DFT results

- CdSbP (C2), antimony-site bismuth, 1 in every 8 substituted: DFT-r2SCAN lattice constant a 4.780 Å, lattice constant b 11.62 Å, lattice constant c 6.263 Å, mean distance from the doped site to its 4 nearest neighbours 2.894 Å, change in volume per atom 0.488 %
- Bi4Si6O17Br (Pm): DFT-r2SCAN lattice constant a 7.057 Å, lattice constant b 9.633 Å, lattice constant c 7.068 Å
- HfTaGe (I4/mmm), germanium-site zinc, 1 in every 10 substituted: DFT-r2SCAN lattice constant a 3.851 Å, lattice constant c 14.74 Å, mean distance from the doped site to its 9 nearest neighbours 2.783 Å, change in volume per atom 0.033 %
- RbAcIn2Br6 (R3), Hg substituting for In (site 1 of 2), 1 in 6: DFT-r2SCAN lattice constant a 8.302 Å, lattice constant c 21.22 Å, mean distance from the doped site to its 6 nearest neighbours 3.211 Å, change in volume per atom -1.147 %